compound; space group; case; functional; remark; result
free pair of neutral zinc and strontium atoms; -; lowest-energy state found, with respect to the isolated atoms; scalar-relativistic Hartree-Fock; not checked against measurements; "V(r = 1.2 Å) 58.87 eV; V(r = 1.3 Å) 40.86 eV; V(r = 1.4 Å) 28.94 eV; V(r = 1.5 Å) 20.99 eV; V(r = 1.6 Å) 15.63 eV; V(r = 1.8 Å) 9.378 eV"
monoclinic HfO2; P21/c, No. 14; N–N defect pair (N_i–N_i), charge +1, spin 1/2, about C1 symmetry, nucleus: N with 1 N at 1.31 Å, 1 O at 1.44 Å and 3 Hf at 2.31 to 2.64 Å, part of the defect, 1.31 Å from the atom with the most spin; r2SCAN on HSE06 geometries; this charge is never the stable one; "CQ(¹⁴N) 5.67 MHz; spin density integrated over the atom's Voronoi cell 0.275 electrons"